Computed values

With DD-PBE0 on HSE06 geometries, we obtain for a Tc-on-Al substitution (Tc_Al) in α-alumina (R-3c) (charge +3, spin 1/2, about C1 symmetry, nucleus: Tc with 6 O at 1.76 to 1.97 Å, part of the defect and with the most spin) (remark: transition-metal guests' couplings missed their lab check; the orbital term is left out, and may be large) a ⁹⁹Tc dipolar hyperfine constant b (A∥ = a + 2b) of -138 MHz.